crystal; symmetry; functional; remark; E_form [eV atom⁻¹]
BeCd3Te4; P3m1, no. 156; r²SCAN; -; -0.5
TiTaRe2Mo4; R-3m, no. 166; MS-PBEl; doubtful: it includes the strain energy of another functional's geometry; -0.2
ZrCuPdAu; Pmmm, no. 47; DFT-LDA; -; -0.3
Sc2SbTe; P4/mmm, no. 123; r²SCAN; -; -1.2